Formula; Symmetry; Case; Theory; Remark; Result
Ni3Si; Pm-3m; Au on Ni's site; DFT-r2SCAN; -; "net Bader charge of gold -0.80 e; magnetic moment on the Au atom 0 Bohr magnetons; trace of the relaxation volume tensor 8.4 Å³; minimum Au-Ni distance 2.53 angstrom; minimum Au-Si distance 2.58 angstrom"
Au atom inserted into amorphous Si2N2O; -; net charge 0, mean of per-cell minimum-energy sites; DFT-r2SCAN; "a learned potential made the glass; charge or spin leaves the guest in some cells"; "Au Bader charge -0.39 e; total magnetic moment 1 Bohr magnetons"
Pd2 Si1; P-62m, no. 189; migration of the gold interstitial; DFT-r2SCAN; -; "Bader atomic charge of gold in the transition-state configuration -0.46 e; magnetic moment of Au at the transition state 0 Bohr magnetons; defect relaxation volume in the saddle-point configuration 35.6 Å³; closest Au-Si contact in the saddle-point configuration 2.43 angstrom; closest Au-Pd contact in the saddle-point configuration 2.57 angstrom"
Al2 Pt1; Fm-3m, no. 225; vacancy-mediated migration of gold, Al-site substitutional–vacancy pair, vacancy also on the Al site; DFT-r2SCAN; -; "Q_Bader(Au), lowest-energy state -0.53 e; magnetic moment of Au in the lowest-energy state 0 Bohr magnetons; ΔV_rel (ground state) -1.1 Å³; d_min(Au-Pt) in the lowest-energy configuration 2.67 angstrom; d_min(Au-Al) in the lowest-energy configuration 2.91 angstrom"